Computed values

With DFT-PBEsol, we obtain for AgCuAsO3 [Pc, no. 7] an incompressibility of 78 GPa. With DFT-PBEsol, we obtain for MnCa2SbO6 [C2/m, no. 12] (+1.2% [001]/[010] shear strain) (remark: not the ground state) a largest atomic spin magnetic moment of 3.261 μB, an energy relative to the unstrained structure of 0.429 meV/atom and a stress in shear of 0.977 GPa. Calculations on MgMnPd6 [I4mm] with DFT-PBEsol yield a magnetic moment per atom of 0.57 Bohr magnetons per atom. With DFT-PBEsol, we obtain for CaPdGa4 [Cmcm] a N(E) within ~0.4 eV of E_F of 0.329 states/eV per atom. Calculations on Al2Ag2Sr [P4/nmm, no. 129] with DFT-r2SCAN yield a formation energy per atom of -0.26 eV/atom. With rev-vdW-DF2, we obtain for Zr2Pt2Se5Te3 [P3m1] (-2.4% biaxial strain in the (0001) plane) a volume per atom of 24.2 Å³/atom. Calculations on Ti4AlSn [P-6m2] with DFT (LDA) yield a formation energy per atom of -0.37 eV/atom. Calculations on Co3Mo2Si4 [Imm2, no. 44] (biaxially strained by +3.6% in the (001) plane) with LAK yield a N(E) within ~0.2 eV of E_F of 0.706 states/eV per atom. Calculations on GaPdCa [P21/c, no. 14] with DFT-r2SCAN yield a Debye temperature (elastic) of 268.9 K. Calculations on rhombohedral LaGaO3 [R-3c] with MS0 yield a formation energy per atom of -2.89 eV/atom. With DFT-r2SCAN, we obtain for TiVMo2O6 [R3] (-1% uniaxial strain along [0001]) a unit-cell edge length a of 4.923 Å, a c of 15.00 Å, a theoretical density of 6.121 g/cm3, a mean nearest-neighbour distance of 1.998 Å, a distance from titanium to the closest atom in its first coordination shell of 1.963 Å and a longest center-to-vertex distance in the Ti coordination polyhedron of 2.109 Å. Calculations on Ta2C3 [Cmcm, no. 63] with DFT-r2SCAN yield a N(E) within ~0.2 eV of E_F of 0.290 states/eV per atom. With vdW-DF-cx, we obtain for Ag2PbGeO4 [I222, no. 23] a harmonic average of the effective mass of holes over crystal directions of 0.874 m_0. Calculations on SnP2 [Pa-3, no. 205] with rSCAN yield a formation energy per atom of -0.04 eV/atom. When Ta (Im-3m) is measured, the density is 16.6 g/cm³ (bulk). With DFT-r2SCAN, we obtain for Ta [Fd-3m, no. 227] a theoretical density of 16.13 g/cm3, a mean nearest-neighbour distance of 2.859 Å, a unit-cell edge length a of 7.647 Å and an avg. 1NN shell distance (Ta site) of 2.990 Å. Calculations on GaCo9Sc2 [P4/mmm, no. 123] with DFT-PBEsol yield a N(E) within ~0.4 eV of E_F of 1.368 states/eV per atom, a spin polarisation near the Fermi level of -68.77 %, a G_VRH of 49.84 GPa, an aggregate Young's modulus Y (VRH) of 136.9 GPa, a C11 of 222.4 GPa and a C12 of 145.5 GPa.